crystal; symmetry; method; result
Zr2N2S; P-3m1; PBEsol; "second-order elastic constant C13 102.4 GPa; second-order elastic constant C33 261.0 GPa; second-order elastic constant C44 101.2 GPa; Poisson's ratio νH in the Hill approximation 0.287; longitudinal acoustic velocity (polycrystalline average) 7.072 km s⁻¹; isotropic aggregate VS 3.865 km s⁻¹"
NbRuPtCu; P4mm; PBEsol; "second-order elastic constant C13 165.2 GPa; second-order elastic constant C33 431.4 GPa; second-order elastic constant C44 88.49 GPa; isotropically averaged Drude plasma energy 3.015 eV; bare in-plane plasma frequency ωp,ab 2.890 eV; intraband plasma frequency ωp (E ∥ c) 3.251 eV"
Mo₂CAl; P-6m2; r2SCAN; "second-order elastic constant C13 123.3 GPa; second-order elastic constant C33 409.4 GPa; second-order elastic constant C44 167.1 GPa; isotropically averaged Drude plasma energy 4.379 eV; bare in-plane plasma frequency ωp,ab 5.075 eV; intraband plasma frequency ωp (E ∥ c) 2.453 eV"
Hf₂Au; I4/mmm; PBEsol; "second-order elastic constant C13 125.0 GPa; second-order elastic constant C33 190.2 GPa; second-order elastic constant C44 83.35 GPa; Poisson's ratio νH in the Hill approximation 0.317; longitudinal acoustic velocity (polycrystalline average) 3.848 km s⁻¹; isotropic aggregate VS 1.992 km s⁻¹"
AlB2-type NbB₂; -; PBEsol; "second-order elastic constant C13 193.3 GPa; second-order elastic constant C33 471.7 GPa; second-order elastic constant C44 235.9 GPa; Poisson's ratio νH in the Hill approximation 0.205; longitudinal acoustic velocity (polycrystalline average) 9.276 km s⁻¹; isotropic aggregate VS 5.649 km s⁻¹"
WVC₂; P-4m2; PBEsol; "second-order elastic constant C13 195.9 GPa; second-order elastic constant C33 328.4 GPa; second-order elastic constant C44 51.11 GPa; isotropically averaged Drude plasma energy 4.876 eV; bare in-plane plasma frequency ωp,ab 4.897 eV; intraband plasma frequency ωp (E ∥ c) 4.832 eV"
ordered AlP₀.₂₅As₀.₇₅; R3m; PBEsol; "second-order elastic constant C13 40.09 GPa; second-order elastic constant C33 146.9 GPa; second-order elastic constant C44 36.00 GPa; Poisson's ratio νH in the Hill approximation 0.271; empirically estimated Vickers hardness 6.170 GPa; longitudinal acoustic velocity (polycrystalline average) 6.198 km s⁻¹"
HfMoSi; P3m1; r2SCAN; "second-order elastic constant C13 128.9 GPa; second-order elastic constant C33 247.7 GPa; second-order elastic constant C44 77.53 GPa; isotropically averaged Drude plasma energy 3.941 eV; bare in-plane plasma frequency ωp,ab 4.289 eV; intraband plasma frequency ωp (E ∥ c) 3.130 eV"